formula & space group & case & method & remark & result & experimental value \\
\hline
HfRhAs & - & (10-10) film, about 11 Å thick (on the ordered crystal's own axes), with Zr for the outermost Hf & DFT (PBEsol) & - & work function 3.44 eV & - \\
carborundum (SiC) & P3m1 & O dopant on a C site (O$_{\mathrm{C}}$) (site 1 of 5), 1 in 35 & hybrid DFT (HSE06) & - & calculated largest spacing between adjacent energy levels near the Fermi level 2.129 eV & undoped SiC (4H, P63mc): band gap 3.26 eV (below 5 K) \\
CuNi$_4$Sc & F$\bar{4}$3m & neutral Sc vacancy (V$_{\mathrm{Sc}}$), 24-atom cell, from the pure elements & optB88-vdW & doubtful: it includes the strain energy of another functional's geometry & formation energy 4.58 eV & - \\
Sc$_3$Sb$_2$Te & - & (010)-oriented film, about 12 Å thick ({110} on the underlying cubic axes), with As for the outermost Sb & optB88-vdW & - & work function 4.03 eV & - \\
Ni$_3$Mg$_2$As & P6$_3$/mmc & (10$\bar{1}$0) surface, 12.9 Å film & DFT (r2SCAN) & - & DOS within ~0.2 eV of E$_F$ 0.584 states/eV per atom & - \\
β-molybdenum diboride & R$\bar{3}$m & Ag dopant on a Mo site (Ag$_{\mathrm{Mo}}$), 1 in 8 & HISS & - & DOS within ~0.4 eV of E$_F$ 0.210 states/eV per atom & - \\
Mo$_3$Nb$_2$Ti & Cmm2 & neutral Nb vacancy (V$_{\mathrm{Nb}}$) (next to 10 Nb and 4 Ti), 24-atom cell & DFT (PBEsol) & - & DOS within ~0.4 eV of E$_F$ 0.924 states/eV per atom & - \\
beta-AuTi$_3$ & Pm$\bar{3}$n & Ag dopant on a Ti site (Ag$_{\mathrm{Ti}}$), 1 in 24 & DFT (PBEsol) & - & DOS within ~0.4 eV of E$_F$ 1.073 states/eV per atom & - \\
W2TiSi2C5 & P3m1 & neutral Si vacancy (site 2 of 2), 40-atom cell, from the pure elements & DFT (r2SCAN) & - & formation energy 3.39 eV & - \\
Ni$_7$Pd$_3$ & P$\bar{6}$m2 & Zn dopant on a Ni site (Zn$_{\mathrm{Ni}}$) (site 4 of 4), 14.3% Zn & HISS & doubtful: the cell isn't fully relaxed & DOS within ~0.4 eV of E$_F$ 0.362 states/eV per atom; spin polarization near the Fermi level -32.61 %; cell spin magnetic moment 6.78 μ_B; highest spin moment of any atom 1.265 μ_B & - \\
rhombohedral potassium metaniobate & - & Sc dopant on a K site (Sc$_{\mathrm{K}}$), 1 in 7 & DFT (r2SCAN) & - & cell parameter a 5.676 Å; c-axis lattice parameter 6.952 Å; relative change in mean atomic volume -0.744 % & - \\
Ti$_4$Sr$_5$BaO$_{14}$ & Cmmm & - & SevenNet-0 (machine-learned potential) & - & G$_{VRH}$ 64.11 GPa; Hill Young's modulus E$_H$ 165.6 GPa; ω$_{max}$(Γ) of the simulation cell 749.6 cm^-1; enthalpy of mixing ΔH$_{mix}$ from the I4/mmm end members Sr$_3$Ti$_2$O$_7$ and Ba$_3$Ti$_2$O$_7$ 3.098 meV per atom; polycrystalline Poisson's ratio ν (Hill average) 0.291; polycrystalline P-wave velocity 6.544 km s⁻¹ & - \\
La8PdSn2 & C2/m & (001) surface, 6.4 Å film & DFT (PBEsol) & - & mean nearest-neighbour (NN) spacing 3.087 Å; slab thickness between the outermost nuclei 4.601 Å; shortest interatomic distance 2.851 Å & - \\
B$_8$P$_6$SbAs & Amm2 & - & PET-OMat-S (machine-learned potential) & - & formation energy per atom -0.22 eV per atom & - \\
Cu$_4$Ag$_5$ & P$\bar{3}$m1 & neutral Ag vacancy (V$_{\mathrm{Ag}}$) (site 3 of 3), 36-atom cell, Cu-rich & hybrid DFT (HSE06) & doubtful: it includes the strain energy of another functional's geometry & formation energy 0.69 eV & - \\
Pt$_2$IrY$_3$Mg$_3$ & P31m & neutral Pt vacancy (V$_{\mathrm{Pt}}$), 27-atom cell & v2-sregTM & - & DOS within ~0.4 eV of E$_F$ 0.702 states/eV per atom & - \\